Simulation summary

| Crystal | Symmetry | System | Theory | Computed bandgap [eV] | measured |
|---|---|---|---|---|---|
| B2 nickel monoaluminide | Pm-3m | -2% uniaxial strain along [110] | DFT (LDA) | 0.0 | unstrained NiAl (CsCl structure, Pm-3m): band gap 0 eV (metallic, no gap) |
| KLa2NbO6 | C2/m | +2% biaxial strain in the (001) plane, other dimensions held | rev-vdW-DF2 | 3.7 | - |